Simulation summary

Cl on O's site in amorphous In-Zn oxide (In:Zn = 5:1), at an O site originally bonded to Zn at 1.93 Å, In at 2.10 Å, In at 2.14 Å, Fermi level at the conduction band minimum, against ½Cl2 and ½O2 by HSE06 (relaxed in HSE06) (remark: a learned potential made the glass; not checked against measurements; one site in one model) → formation energy (charge +1) 0.48 eV
NH2NH on O/Ru(0001) at an O precoverage of 11.8 atoms/nm², 1.02 nm² cell by r²SCAN+rVV10//rev-vdW-DF2 (remark: the same calculation in rev-vdW-DF2 missed its lab check on clean surfaces) → formation energy (against NH3(g) and H2(g)) 0.58 eV, change in adsorption energy from the clean surface (positive if weaker) 0.53 eV
adsorbed SiCl$_{2}$SiCl$_{3}$ on NiSi(111) (mixed Ni/Si termination, 2.6 Si/nm² preadsorbed), 1.16 nm² cell by RPBE//rev-vdW-DF2 (remark: the same calculation in rev-vdW-DF2 missed its lab check on clean surfaces) → formation energy (against HCl(g), SiH4(g) and H2(g)) -3.46 eV, change in adsorption energy from the clean surface (positive if weaker) 0.19 eV
ScCl adsorbed on Al/Sc-terminated Al3Sc(111) precovered with 12.1 N per nm², 1.16 nm² cell by optB88-vdW//rev-vdW-DF2 (remark: the same calculation in rev-vdW-DF2 missed its lab check on clean surfaces; the surface itself rearranges; the layer has a lower arrangement that the search missed; may include a further rebuilding of the surface) → formation energy (against Sc(s), HCl(g) and H2(g)) -5.07 eV, change in adsorption energy from the clean surface (positive if weaker) -2.69 eV
CH3CH(CH3)NC(CH3)O* on Co(0001) by r²SCAN+rVV10//rev-vdW-DF2 (remark: the same calculation in rev-vdW-DF2 missed its lab check) → formation energy (against CH4(g), H2O(g), NH3(g) and H2(g)) 3.57 eV
adsorbed BC on Al/Ni-terminated NiAl(110) by optB88-vdW//rev-vdW-DF2 (remark: the same calculation in rev-vdW-DF2 missed its lab check) → formation energy (against BH3(g), CH4(g) and H2(g)) 1.69 eV
W(N(CH3)2)2 adsorbed on Si-terminated tetragonal WSi2(112) by optB88-vdW//rev-vdW-DF2 (remark: the same calculation in rev-vdW-DF2 missed its lab check) → formation energy (against W(s), CH4(g), NH3(g) and H2(g)) 1.86 eV
CH3NH(ads) on TiSi(210) (Si-term., b < c < a) by rev-vdW-DF2 (remark: this method missed its lab check) → formation energy (against CH4(g), NH3(g) and H2(g)) 0.14 eV
AlBrCl adsorbed on Al-terminated Al3Ta(110) by r²SCAN+rVV10//rev-vdW-DF2 (remark: the same calculation in rev-vdW-DF2 missed its lab check) → formation energy (against Al(s), HBr(g), HCl(g) and H2(g)) -3.43 eV
adsorbed BN on Al/Co-terminated CoAl(110) by rev-vdW-DF2 (remark: this method missed its lab check) → formation energy (against BH3(g), NH3(g) and H2(g)) -1.10 eV
atomic B adsorbed on Ir(111) by rev-vdW-DF2 (remark: this method missed its lab check) → formation energy (against BH3(g) and H2(g)) -1.48 eV
(O2)_i in low-density a-InGaZnO4 (ρ = 5.53 g cm⁻³), at a site beside a void where it rests at charge 0 as a triplet O2 molecule, with O bonded to no metal, and O bonded to no metal, Fermi level at the conduction band minimum, against O2 gas by r2SCAN (remark: a learned potential made the glass; not checked against measurements, and a related check on crystals missed; without dispersion; one site in one model) → formation energy (charge 0) -0.08 eV, formation energy (charge -1) -0.10 eV, formation energy (charge -2) 0.12 eV
Cl on O's site in amorphous In-Ga-Zn oxide (In:Ga:Zn = 3:2:1), at an O site originally bonded to Ga at 1.89 Å, Zn at 1.94 Å, In at 2.18 Å, In at 2.49 Å, Fermi level at the conduction band minimum, against ½Cl2 and ½O2 by HISS (remark: a learned potential made the glass; not checked against measurements; one site in one model) → formation energy (charge +1) 2.32 eV, formation energy (charge -1) 4.36 eV
SiCl2I surface species on C54-TiSi2(131) with Si and Ti in the outermost layer (axis lengths a < b < c) by rev-vdW-DF2 (remark: this method missed its lab check) → formation energy (against HCl(g), SiH4(g), HI(g) and H2(g)) -4.74 eV
ZrCpCl adsorbed on Si-terminated ZrSi2(021) (axes c < a < b) by r²SCAN+rVV10//rev-vdW-DF2 (remark: the same calculation in rev-vdW-DF2 missed its lab check) → formation energy (against Zr(s), CH4(g), HCl(g) and H2(g)) 1.64 eV
N atom adsorbed on the Rh(111) surface by optB88-vdW//rev-vdW-DF2 (remark: the same calculation in rev-vdW-DF2 missed its lab check) → formation energy (against NH3(g) and H2(g)) 0.36 eV